Calculated properties

compound, symmetry, functional, shear modulus (Hill average) [GPa], Young's modulus (Hill average) [GPa], elastic constant C11 [GPa], elastic constant C12 [GPa], elastic constant C13 [GPa], elastic constant C33 [GPa]
Be2CdZn2S5, No. 160, SevenNet-l3i5 (machine-learned potential), 30.38, 80.11, 112.3, 48.15, 47.92, 157.0